We ran r2SCAN with HSE06 band edges on Co on Sn's site in inverse spinel Zn2SnO4 (space group Imma) and found that its emission linewidth at 300 K for hole capture by the -1 charge state is 0.47 eV.

When Li on Zn's site in stannite CuZn2InS4 (space group I-42m) (in the growth that favours it most) is calculated with r2SCAN with HSE06 band edges (remark: further charges may be stable), the E_form (E_F at midgap) is 0.14 eV.

We ran r2SCAN on Ba4YCo3O12 (space group C2/m) and found that its shortest Co–O bond length is 1.81 angstrom, its shortest Y–O bond length is 2.19 angstrom and its shortest Ba–O bond length is 2.88 angstrom.

When the (001) SmRu2Ge2 surface (space group I4/mmm) (top layer Ge, then 2 Ru) is calculated with r2SCAN, the electron work function is 4.97 eV.

When the H interstitial in Sr7GeN6 (space group Pbcn) (host decomposition products as atomic reservoirs) is calculated with r2SCAN with HSE06 band edges, the E_form (E_F at midgap) is -0.13 eV.

We ran r2SCAN with HSE06 band edges on a Si substitutional on Al in In2AlN3 (space group Cmc21) (host decomposition products as atomic reservoirs) (remark: Its formation energy is below zero at every Fermi level, so either the crystal takes up this defect in bulk, or a competing phase that would limit it isn't listed) and found that its E_f(q = +1, E_F = E_VBM) is -2.17 eV and its E_f(q = 0, E_F = E_VBM) is -0.13 eV.

When La3MoO6 (space group R-3) is calculated with r2SCAN+U, the ΔE_hull is 45 meV atom⁻¹ and the mass per unit volume is 6.12 g/cm³.

We ran r2SCAN on ZnGaON (space group Pca21) and found that its volume is 11.6 Å³ per atom.

We ran r2SCAN+rVV10 on the (331) surface of Rb2TiBr6 (space group Fm-3m) (ending in 2 Br (out of RbBr3) over RbBr (out of RbBr3) and Ti) and found that its surface formation energy is 0.19 J/m².

When an O substitutional on As in CuPt-ordered In2AsP (under the most favorable growth conditions for the defect) is calculated with r2SCAN+rVV10 with HSE06 band edges, the E_f(q = +1, E_F = E_VBM) is 1.06 eV and the E_f(q = 0, E_F = E_VBM) is 1.89 eV.

We ran r2SCAN on the (001) stannite-type Cu2CoSiS4 surface (top layer a half-occupied layer of Cu, then 2 S) and found that its surface formation energy is 0.54 J/m².

We ran r2SCAN on a configurationally random alloy of AgAl0.5Ga0.5Se2 (space group I-42d) and found that its average first-neighbour Al–Se interatomic distance is 2.40 angstrom and its average first-neighbour Ga–Se interatomic distance is 2.42 angstrom.

When the (10-14) AgIrF6 surface (space group R-3) (top layer F, then F) is calculated with r2SCAN, the isotropic surface stress f (tensile positive) is 0.4 N/m.

We ran r2SCAN+rVV10 on C4H6O4Zn (space group P21/c) and found that its area-normalized exfoliation energy is 10.9 meV/Å^2, its energy of exfoliation is 15 meV atom⁻¹, its vacuum level difference between the two sides of the monolayer is 0.05 eV and its layer thickness between outermost atomic planes is 6.36 angstrom.

We ran r2SCAN on the (010) Mn4Al11 surface (space group P-1) (top layer a half-occupied layer of Al, then Al and Mn) and found that its sphere-integrated magnetic moment of the topmost manganese atoms is 3.46 μ_B.

When Ti3BrCl7 (space group P1) is calculated with r2SCAN+U+rVV10, the ΔE_hull is 7 meV atom⁻¹ and the mass per unit volume is 2.98 g/cm³.